Within HSEsol, W substituting for Ta in a sheet of TaMoS2Te2 (1 in 6) is found to have a DOS within ~0.4 eV of EF of 0.322 states/eV per atom. The neutral W(Nb) defect in AlNbTiW [F-43m] (32-atom host supercell) was studied in LDA, where its DOS within ~0.4 eV of EF equals 0.796 states/eV per atom. The (10-10) face of GaIrSc [P-62m] (18.2 Å thick layer) was studied in vdW-DF-C09, where its DOS within ~0.2 eV of EF equals 0.616 states/eV per atom. Within PBEsol, ScMoO2 [R-3m] is found to have a lowest optical phonon frequency at Γ (imaginary shown as negative) of 157.7 cm⁻¹. Within BEEF-vdW, the (10-10) face of K₄Sb₂Zn [R-3m] (8.6 Å thick layer) is found to have an E_vac − E_CBM of 2.4 eV. The (11-20) surface of SrRhO6I [P312] (10.4 Å film) was studied in r2SCAN, where its specific surface energy equals 1.2 J m⁻². MgAg2SiTe3S [Cm] was studied in r2SCAN+D4, where its electron effective mass m* equals 0.17 m_0. Within r2SCAN, the (110) face of Al₂CuNi [Fm-3m] (8.2 Å thick layer) (remark: doubtful) is found to have a DOS within ~0.2 eV of EF of 0.350 states/eV per atom.